Simulation summary

| crystal | symmetry | system | theory | remark | result |
|---|---|---|---|---|---|
| Cd$_{2}$Zn$_{5}$S$_{7}$ | No. 160 | $\mathrm{Vac_{Cd}}^{0}$ (site 1 of 2), 42-atom cell | DFT (r2SCAN) | - | average nearest-neighbor outward relaxation at the defect site -0.213 Å; greatest distance moved by any host atom 0.258 Å |
| monoclinic Pb$_{2}$CoTeO$_{6}$ | No. 12 | $\mathrm{Vac_{Pb}}^{0}$, 30-atom cell | hybrid DFT (HSE06) | doubtful: a label or description may not fit the structure that was computed | average nearest-neighbor outward relaxation at the defect site 0.195 Å |
| Zr$_{2}$Pt$_{9}$Sn | No. 123 | $\mathrm{Vac_{Pt}}^{0}$ (site 2 of 4), 24-atom cell | DFT (r2SCAN) | - | average nearest-neighbor outward relaxation at the defect site -0.028 Å; greatest distance moved by any host atom 0.064 Å |
| Li$_{2}$MoOF$_{5}$ | No. 8 | $\mathrm{Vac_{F}}^{0}$ (site 2 of 3), 27-atom cell | DFT (r2SCAN) | - | average nearest-neighbor outward relaxation at the defect site 0.177 Å; greatest distance moved by any host atom 0.244 Å |
| MgTa2N4 | Cmcm | neutral Ta vacancy, 42-atom cell | DFT (r2SCAN) | - | average nearest-neighbor outward relaxation at the defect site 0.160 Å; greatest distance moved by any host atom 0.403 Å |
| θ-Al$_{2}$O$_{3}$ | - | $\mathrm{Vac_{O}}^{0}$ (site 1 of 3), 30-atom cell | DFT (r2SCAN) | - | average nearest-neighbor outward relaxation at the defect site -0.070 Å; greatest distance moved by any host atom 0.141 Å |
| Fe$_{2}$Ge$_{3}$ | No. 116 | $\mathrm{Vac_{Ge}}^{0}$ (4-fold site), 40-atom cell | DFT (r2SCAN) | doubtful: the cells may be in different spin or electronic states, so their differences needn't come from the stated change | average nearest-neighbor outward relaxation at the defect site -0.015 Å; greatest distance moved by any host atom 0.459 Å |
| PtPdNi$_{3}$ | No. 12 | $\mathrm{Pd_{Ni}}^{0}$ (next to 10 Ni and 2 Pt), 30-atom cell | DFT (r2SCAN) | - | average nearest-neighbor outward relaxation at the defect site 0.052 Å; greatest distance moved by any host atom 0.105 Å |
| InNiGe | No. 216 | $\mathrm{Ge_{In}}^{0}$, 24-atom cell | DFT (r2SCAN) | - | average nearest-neighbor outward relaxation at the defect site -0.155 Å; greatest distance moved by any host atom 0.155 Å |
| Hf$_{4}$NbN$_{4}$ | No. 87 | $\mathrm{Vac_{Nb}}^{0}$, 36-atom cell | DFT (r2SCAN) | - | average nearest-neighbor outward relaxation at the defect site 0.037 Å; greatest distance moved by any host atom 0.072 Å |
| YHfNi2Al4 | Amm2 | neutral Al-on-Hf antisite, 32-atom cell | DFT (r2SCAN) | - | average nearest-neighbor outward relaxation at the defect site -0.014 Å; greatest distance moved by any host atom 0.137 Å |
| ZrSn$_{4}$S$_{4}$Se$_{6}$ | No. 156 | $\mathrm{Vac_{S}}^{0}$ (site 3 of 4), 45-atom cell | r²SCAN+D3(BJ) | - | average nearest-neighbor outward relaxation at the defect site 0.104 Å; greatest distance moved by any host atom 0.613 Å |
| Ta$_{2}$WRu$_{9}$ | No. 123 | $\mathrm{Vac_{Ru}}^{0}$ (site 1 of 4), 48-atom cell | DFT (r2SCAN) | - | average nearest-neighbor outward relaxation at the defect site -0.019 Å; greatest distance moved by any host atom 0.043 Å |
| YSc$_{6}$GaN$_{8}$ | No. 25 | $\mathrm{Vac_{Sc}}^{0}$ (site 3 of 6), 32-atom cell | DFT (r2SCAN) | - | average nearest-neighbor outward relaxation at the defect site 0.188 Å; greatest distance moved by any host atom 0.484 Å |
| Sc$_{4}$PdGa$_{3}$ | No. 123 | $\mathrm{Sc_{Ga}}^{0}$ (site 2 of 2), 32-atom cell | DFT (r2SCAN) | - | average nearest-neighbor outward relaxation at the defect site 0.115 Å; greatest distance moved by any host atom 0.328 Å |
| Y$_{3}$In$_{4}$ | No. 148 | $\mathrm{Vac_{Y}}^{0}$, 28-atom cell | DFT (r2SCAN) | - | average nearest-neighbor outward relaxation at the defect site -0.252 Å; greatest distance moved by any host atom 0.796 Å |
| Mg2CuTeO6 | P1 | neutral Mg vacancy (5-fold site), 30-atom cell | DFT (r2SCAN) | - | average nearest-neighbor outward relaxation at the defect site 0.123 Å; greatest distance moved by any host atom 0.249 Å |
| ScTeS | Cmcm | neutral Sc vacancy, 36-atom cell | DFT (r2SCAN) | - | average nearest-neighbor outward relaxation at the defect site 0.127 Å; greatest distance moved by any host atom 0.165 Å |
| Au$_{5}$Ag$_{4}$Zn$_{4}$ | No. 2 | $\mathrm{Vac_{Zn}}^{0}$, 26-atom cell | DFT (r2SCAN) | - | average nearest-neighbor outward relaxation at the defect site -0.032 Å; greatest distance moved by any host atom 0.170 Å |
| HfPt$_{3}$S$_{2}$Se$_{6}$ | No. 8 | $\mathrm{Vac_{Se}}^{0}$ (site 4 of 6), 24-atom cell | r²SCAN+D3(BJ) | - | average nearest-neighbor outward relaxation at the defect site 0.015 Å; greatest distance moved by any host atom 0.048 Å |
| HfTi$_{3}$P$_{2}$ | No. 107 | $\mathrm{Vac_{P}}^{0}$ (next to 1 Hf and 8 Ti), 30-atom cell | DFT (r2SCAN) | - | average nearest-neighbor outward relaxation at the defect site 0.046 Å; greatest distance moved by any host atom 0.133 Å |
| Fe$_{2}$SnBiO$_{6}$ | No. 146 | $\mathrm{Bi_{Sn}}^{0}$, 40-atom cell | DFT (r2SCAN) | not the ground state | average nearest-neighbor outward relaxation at the defect site 0.201 Å; greatest distance moved by any host atom 0.423 Å |
| Cs$_{3}$CuF$_{6}$ | No. 2 | $\mathrm{Vac_{Cs}}^{0}$ (8-fold site), 30-atom cell | DFT (r2SCAN) | - | average nearest-neighbor outward relaxation at the defect site -0.040 Å; greatest distance moved by any host atom 1.542 Å |
| ZrFe$_{5}$Ga$_{7}$ | No. 5 | $\mathrm{Vac_{Ga}}^{0}$ (next to 6 Fe, 7 Ga and 1 Zr), 26-atom cell | DFT (r2SCAN) | - | average nearest-neighbor outward relaxation at the defect site -0.040 Å; greatest distance moved by any host atom 0.573 Å |
| ZrTiGe2O8 | Cm | neutral Ge vacancy (5-fold site), 36-atom cell | DFT (PBEsol) | - | average nearest-neighbor outward relaxation at the defect site 0.253 Å; greatest distance moved by any host atom 0.424 Å |
| In$_{5}$Al$_{3}$As$_{8}$ | No. 6 | $\mathrm{Vac_{In}}^{0}$ (site 5 of 5), 32-atom cell | DFT (PBEsol) | - | average nearest-neighbor outward relaxation at the defect site -0.320 Å; greatest distance moved by any host atom 0.726 Å |
| HfNbSeTe3 | Pm | neutral Nb-on-Te antisite (site 2 of 3), 24-atom cell | r²SCAN+D3(BJ) | - | average nearest-neighbor outward relaxation at the defect site -0.132 Å; greatest distance moved by any host atom 0.408 Å |
| Ni$_{3}$Al$_{8}$ | No. 12 | $\mathrm{Vac_{Al}}^{0}$ (site 4 of 4), 33-atom cell | DFT (PBEsol) | - | average nearest-neighbor outward relaxation at the defect site -0.089 Å; greatest distance moved by any host atom 1.213 Å |
| Y$_{6}$RhTe$_{2}$ | No. 157 | $\mathrm{Y_{Te}}^{0}$, 27-atom cell | DFT (r2SCAN) | - | average nearest-neighbor outward relaxation at the defect site 0.096 Å; greatest distance moved by any host atom 0.393 Å |
| V$_{3}$FeGaSe$_{8}$ | No. 160 | $\mathrm{Va_{Se}}^{0}$ (next to 1 Fe and 2 V), 26-atom cell | DFT (r2SCAN) | - | average nearest-neighbor outward relaxation at the defect site 0.270 Å |
| Sc$_{3}$Sb$_{2}$S | No. 164 | $\mathrm{Vac_{Sb}}^{0}$, 24-atom cell | DFT (r2SCAN) | - | average nearest-neighbor outward relaxation at the defect site 0.025 Å; greatest distance moved by any host atom 0.044 Å |
| SrYPt$_{2}$P$_{2}$ | No. 164 | $\mathrm{Pt_{Y}}^{0}$, 24-atom cell | DFT (r2SCAN) | - | average nearest-neighbor outward relaxation at the defect site -0.050 Å; greatest distance moved by any host atom 0.168 Å |